HSE06 gives substitutional N at the O site in an amorphous ZrO2 stack between TiN(001) electrodes with 5.2 extra O/nm² (interface 2, a-ZrO2 side, 9.7 Å from the electrode's surface plane, site bonded to 4 Zr, 8.6×10¹³ /cm²) (remark: one site in one model; the defect moves or rebonds away from this site; not checked against measurements) a formation energy with EF at the electrode Fermi level, relative to N2 and O2 molecules of 3.95 eV.

HSE06 predicts that an O vacancy in a stack of monoclinic HfO2(010) between TiN(001) electrodes (6.5 Å from the electrode's outer plane at interface 1, in the monoclinic HfO2, at a site bonded to 3 Hf, 9.4×10¹³ per cm²) (remark: one site in one model; not checked against measurements) has an E^f at EF of the metal electrode, vs. O2 molecules of 6.30 eV, a scavenging reaction energy, this site's O to an inner N site of the electrode with the N pushed interface-ward or into the interface, negative if favorable of 6.67 eV, a ΔE(O at this site + existing V_N in electrode → O on the N site), negative if downhill of 2.29 eV and a relocation energy of oxygen from this site to the nearest interface (negative if favorable) of 0.44 eV.

PBEsol gives interstitial H in a stack of amorphous HfO2 between W(110) electrodes with 6.2 more O per nm² (1.2 Å from the electrode's outer plane at interface 1, 8.8×10¹³ per cm²) (remark: one site in one model; not checked against measurements) an E^f at EF of the metal electrode, vs. H2 molecules of -0.64 eV.

LAK gives Al-for-Hf substitution in the amorphous HfO2 layer of an Pt(111)-electrode stack (interface 2, a-HfO2 side, 9.0 Å from the electrode's surface plane, site bonded to 7 O, 9.9×10¹³ /cm²) (remark: one site in one model; the defect moves or rebonds away from this site; includes a wider rearrangement of the stack; run without spin; not checked against measurements) a formation enthalpy at the electrode's Fermi energy, relative to fcc Al and hcp Hf metals of 4.16 eV.